Computed values

ZrOsSi [Pnma] was studied in r²SCAN, where its net magnetization equals 0.0 μ_B/atom. Within r²SCAN, MgMnAl [Imma, no. 74] is found to have a net magnetization of 0.0 μ_B/atom. Within rev-vdW-DF2, Cs₂Se [P3̄m1, no. 164] is found to have a net magnetization of 0.0 μ_B/atom. Within PBE, scheelite-type HfSiO₄ [I4₁/a, no. 88] is found to have a net magnetization of 0.0 μ_B/atom. LaAuAl [Imm2, no. 44] was studied in PBEsol, where its net magnetization equals 0.0 μ_B/atom. Within r2SCAN+rVV10, ThHBr [R-3m] is found to have a net magnetization of 0.0 μ_B/atom. ScFe₄B₈ [Immm, no. 71] was studied in r²SCAN (remark: the magnetic order is undecided), where its net magnetization equals 0.0 μ_B/atom. Cs2CaScI6 [P63/mmc] was studied in r2SCAN+rVV10, where its net magnetization equals 0.0 μ_B/atom. Within r²SCAN, PtBe [P63/mmc] is found to have a net magnetization of 0.0 μ_B/atom. Cu₁₃Ti₅Te₁₁Se₅ [P1, no. 1] was studied in r2SCAN+rVV10 (remark: the magnetic order is undecided), where its net magnetization equals 0.0 μ_B/atom. HfTi₂Cr₃Ge₃ [P2₁/c, no. 14] was studied in r²SCAN, where its net magnetization equals 0.0 μ_B/atom. Within r²SCAN, Co₈P [I4/mmm, no. 139] is found to have a net magnetization of 1.6 μ_B/atom. K₂RuSbO₆ [P23, no. 195] was studied in r²SCAN (remark: the magnetic order is undecided), where its net magnetization equals 0.1 μ_B/atom. Within r²SCAN, Rh₆Sn₄B [P6̄m2, no. 187] is found to have a net magnetization of 0.0 μ_B/atom. LuMnAl [P4122] was studied in PBE, where its net magnetization equals 0.0 μ_B/atom. Ba2FeNbO6 [Fm-3m] was studied in r2SCAN+U, where its net magnetization equals 0.0 μ_B/atom.